DFT results

We ran r2SCAN on interstitial H in diamond cubic Si (Fd-3m) (net spin 1 μB at charge 0 and 0 μB at charge -1, in a metastable form at charge 0) (remark: one charge is never the lowest (negative U); this method missed its lab check) and found that its acceptor ionization energy (0/1−) is 0.29 eV and its (0/1−) acceptor level below the conduction band is 0.48 eV. Experiment gives Si (Fd-3m) a defect level above the valence band of 0.48 eV (for H, acceptor level (0/-), interstitial atomic hydrogen) and a defect level below the conduction band of 0.6 eV (for H, acceptor, tetrahedral interstitial site, capacitance transient).